## CCCHO + O → CCCO + OH reaction with all species adsorbed on Rh(211)
optB88-vdW//rev-vdW-DF2 results
remark: not checked against measurements
reaction energy with each species adsorbed separately: -0.51 eV

## decomposition of adsorbed AlH(N(CH₃)₃) into adsorbed Al(N(CH₃)₃) and an adsorbed H atom on W(110)
RPBE//rev-vdW-DF2 results
remark: this method puts whole depositions too far uphill
reaction energy with each species adsorbed separately: -0.22 eV